MgB₂C₂ (#140), (001) surface
functional: r²SCAN
remark: may be polar
surface energy per unit area: 1.63 J/m²

LaFeTeO₆ (#163), (101̄1) surface
functional: r2SCAN+U
remark: may be polar
surface energy per unit area: 1.22 J/m²

MgZn3Te4 (I-42m), (001) surface
functional: r2SCAN+rVV10
surface energy per unit area: 0.52 J/m²

Cu₄MnTe₄ (#121), (111) surface
functional: r2SCAN+rVV10
surface energy per unit area: 0.52 J/m²

La₃Pd₄P₄ (#71), (103) surface
functional: r²SCAN
surface energy per unit area: 1.13 J/m²

Ti₂AgBe₂ (#127), (001) surface
functional: r²SCAN
surface energy per unit area: 2.26 J/m²

Ti₂ReOs (#225), (100) surface
functional: r2SCAN+rVV10
surface energy per unit area: 3.69 J/m²

Ca3Al2P4 (C2/c), (100) surface
functional: r²SCAN
surface energy per unit area: 0.77 J/m²

scheelite-type europium(II) molybdate, (114) surface
functional: r2SCAN+U
surface energy per unit area: 0.66 J/m²

β-tin, (112) surface
functional: r²SCAN
remark: perhaps lowered by a distortion
surface energy per unit area: 0.46 J/m²
experiment: Sn (I41/amd): mean surface energy = 0.68 J/m² (polycrystal)

Mg₃GaN (#221), (210) surface
functional: r²SCAN
surface energy per unit area: 1.16 J/m²

Co₂Ga₂Ge (#164), (112̄0) surface, nonmagnetic calculation
functional: r2SCAN+rVV10
surface energy per unit area: 1.73 J/m²